harmonic transition-state theory on rev-vdW-DF2 run on the reaction Mo(PhEt)* + O* → Mo* + cyclo[C(CH2CH3)(O)CHCHCHCHCH]* on Mo(321), PhEt: ethylbenzene (remark: this method missed its lab check on barriers; the saddle is only one stage's, and another may be higher; the barrier may be too low, as DFT didn't follow the whole path; DFT didn't follow the whole path) finished: common logarithm of the rate constant of the forward reaction in s⁻¹ per site, at 200 °C and unit coverages = -13.9, common logarithm of the rate constant of the forward reaction in s⁻¹ per site, at 300 °C and unit coverages = -9.2, common logarithm of the rate constant of the forward reaction in s⁻¹ per site, at 400 °C and unit coverages = -6.0, log10 of the reverse rate coefficient in s⁻¹ per surface site at 300 °C, for unit coverages of the reacting species = 6.0
harmonic transition-state theory on RPBE//rev-vdW-DF2 run on Ru(C₆H₆)(CHD)(ad) → Ru(C₆H₆)(ad) + CHD(ad) on ruthenium (101̄5), chd: 1,3-cyclohexadiene (remark: the barrier may be too low, as DFT didn't follow the whole path; DFT didn't follow the whole path) finished: log₁₀ of the forward rate constant kf (s⁻¹) at 200 °C = 9.3, log₁₀ of the forward rate constant kf (s⁻¹) at 300 °C = 10.0, log₁₀ of the forward rate constant kf (s⁻¹) at 400 °C = 10.4, log10 of the reverse rate coefficient in s⁻¹ per surface site at 300 °C, for unit coverages of the reacting species = -12.2, log10 of the reaction probability per incident gas molecule at 300 °C = 0.0
harmonic transition-state theory on r2SCAN+rVV10//rev-vdW-DF2 run on reaction Ta(CH3NCH2)* → Ta* + CH3NCH2* on N-terminated ε-TaN(10-11) (remark: the same calculation in rev-vdW-DF2 missed its lab check on barriers) finished: log₁₀ of the forward rate constant kf (s⁻¹) at 200 °C = -3.5, log₁₀ of the forward rate constant kf (s⁻¹) at 300 °C = -0.6, log₁₀ of the forward rate constant kf (s⁻¹) at 400 °C = 1.4, log10 of the reverse rate coefficient in s⁻¹ per surface site at 300 °C, for unit coverages of the reacting species = 2.9
harmonic transition-state theory on rev-vdW-DF2 run on elementary step Rh(CH₂CHCH)(CO)₂* + * → Rh(CO)₂* + CH₂CHCH* on Rh(211) (remark: this method missed its lab check on barriers) finished: log₁₀ of the forward rate constant kf (s⁻¹) at 200 °C = 10.1, log₁₀ of the forward rate constant kf (s⁻¹) at 300 °C = 10.6, log₁₀ of the forward rate constant kf (s⁻¹) at 400 °C = 11.0, log10 of the reverse rate coefficient in s⁻¹ per surface site at 300 °C, for unit coverages of the reacting species = 10.1
harmonic transition-state theory on RPBE//rev-vdW-DF2 run on reaction Ir(acac)* + H* → Ir* + Hacac* on Si-terminated IrSi(011) (axes b < a < c), Hacac: acetylacetone (enol), acac: acetylacetonate finished: common logarithm of the rate constant of the forward reaction in s⁻¹ per site, at 200 °C and unit coverages = -1.8, common logarithm of the rate constant of the forward reaction in s⁻¹ per site, at 300 °C and unit coverages = 0.8, common logarithm of the rate constant of the forward reaction in s⁻¹ per site, at 400 °C and unit coverages = 2.7, log10 of the reverse rate coefficient in s⁻¹ per surface site at 300 °C, for unit coverages of the reacting species = 8.6
harmonic transition-state theory on r2SCAN+rVV10//rev-vdW-DF2 run on CH₃CH(CH₃)OH* → CH₃CH(CH₂)OH* + H* on Cu(111) (remark: the same calculation in rev-vdW-DF2 missed its lab check on barriers) finished: log₁₀ of the forward rate constant kf (s⁻¹) at 200 °C = -1.2, log₁₀ of the forward rate constant kf (s⁻¹) at 300 °C = 1.1, log₁₀ of the forward rate constant kf (s⁻¹) at 400 °C = 2.7, log10 of the reverse rate coefficient in s⁻¹ per surface site at 300 °C, for unit coverages of the reacting species = 6.6, log10 of the reaction probability per incident gas molecule at 300 °C = -9.1
harmonic transition-state theory on rev-vdW-DF2 run on CHC* → C2* + H* on Ir(211) (remark: this method missed its lab check on barriers) finished: log₁₀ of the forward rate constant kf (s⁻¹) at 200 °C = 3.0, log₁₀ of the forward rate constant kf (s⁻¹) at 300 °C = 4.9, log₁₀ of the forward rate constant kf (s⁻¹) at 400 °C = 6.1, log10 of the reverse rate coefficient in s⁻¹ per surface site at 300 °C, for unit coverages of the reacting species = 5.4
harmonic transition-state theory on RPBE//rev-vdW-DF2 run on reaction Ti(HI)N* → TiN* + HI* on N/Ti-terminated TiN(100) finished: log₁₀ of the forward rate constant kf (s⁻¹) at 200 °C = 7.8, log₁₀ of the forward rate constant kf (s⁻¹) at 300 °C = 8.8, log₁₀ of the forward rate constant kf (s⁻¹) at 400 °C = 9.4, log10 of the reverse rate coefficient in s⁻¹ per surface site at 300 °C, for unit coverages of the reacting species = 13.0
harmonic transition-state theory on r2SCAN+rVV10//rev-vdW-DF2 run on dissociation of adsorbed HCN into adsorbed CH and N on the Ni/Si-terminated NiSi(111) surface (remark: the same calculation in rev-vdW-DF2 missed its lab check on barriers) finished: log₁₀ of the forward rate constant kf (s⁻¹) at 200 °C = -1.6, log₁₀ of the forward rate constant kf (s⁻¹) at 300 °C = 1.0, log₁₀ of the forward rate constant kf (s⁻¹) at 400 °C = 2.9, log10 of the reverse rate coefficient in s⁻¹ per surface site at 300 °C, for unit coverages of the reacting species = -0.2, log10 of the reaction probability per incident gas molecule at 300 °C = 0.0
harmonic transition-state theory on optB88-vdW//rev-vdW-DF2 run on elementary step TiCl₄* + AlI₂* → AlClI₂* + TiCl₃* on Al-terminated Al₃Ti(110) (remark: the same calculation in rev-vdW-DF2 missed its lab check on barriers; the saddle has no imaginary mode on a rigid slab; the program warned about an electronic state) finished: common logarithm of the rate constant of the forward reaction in s⁻¹ per site, at 200 °C and unit coverages = 8.2, common logarithm of the rate constant of the forward reaction in s⁻¹ per site, at 300 °C and unit coverages = 9.0, common logarithm of the rate constant of the forward reaction in s⁻¹ per site, at 400 °C and unit coverages = 9.6, log10 of the reverse rate coefficient in s⁻¹ per surface site at 300 °C, for unit coverages of the reacting species = 10.8
harmonic transition-state theory on optB88-vdW//rev-vdW-DF2 run on the reaction Al(CH3CH(CH3)O)(N(CH3)2)* → Al(CH3CH(CH3)O)* + N(CH3)2* on Al-terminated γ-TiAl(110) (remark: the same calculation in rev-vdW-DF2 missed its lab check on barriers) finished: log₁₀ of the forward rate constant kf (s⁻¹) at 200 °C = 2.9, log₁₀ of the forward rate constant kf (s⁻¹) at 300 °C = 4.8, log₁₀ of the forward rate constant kf (s⁻¹) at 400 °C = 6.2, log10 of the reverse rate coefficient in s⁻¹ per surface site at 300 °C, for unit coverages of the reacting species = 9.1
harmonic transition-state theory on optB88-vdW//rev-vdW-DF2 run on dissociation of adsorbed CH₂NH₂ into CHNH₂* and H* on Si-terminated t-WSi₂(112) (tetragonal) (remark: the same calculation in rev-vdW-DF2 missed its lab check on barriers; the barrier may be too low, as DFT didn't follow the whole path) finished: log₁₀ of the forward rate constant kf (s⁻¹) at 200 °C = 1.9, log₁₀ of the forward rate constant kf (s⁻¹) at 300 °C = 3.9, log₁₀ of the forward rate constant kf (s⁻¹) at 400 °C = 5.4